[r2SCAN on r2SCAN+rVV10 geometries] bare (0001)-oriented cobalt surface, surface Co atom (bonded to 9 Co, and to Mo of the adsorbate; 0.1 Å below the adsorbate-free surface's top heavy atom) beside the adsorbed product of the step MoO2Cl2 → MoO2Cl* + Cl*, coverage 1.19 per nm² (remark: the product may have lower forms): Bader atomic charge q(Co) in the electronic ground state = -0.27 e, atoms-in-molecules (AIM) charge on Co with the core vacancy present and its charge counted = -0.32 e, Co atomic spin moment (ground state) = 1.42 μB, m_spin at the Co site (core hole present) = 0.29 μB